At the rev-vdW-DF2 level, Ta4NbIr5 in P4/mmm shows a density of states within about 0.2 eV of the Fermi level of 0.777 states/eV per atom.